Calculated properties

1. La- and Nb-codoped o-ZrO2 (Pca2₁), La at 6.25% and Nb at 6.25% of the cation sublattice, Zr28La2Nb2O64 SQS supercell, one configuration, matched to the polar phase's (001) plane at 0% biaxial strain, own lowest-energy orientation: r²SCAN+rVV10 volume per cation site 34.52 Å³, mean in-plane stress (positive if tensile) 0.0 GPa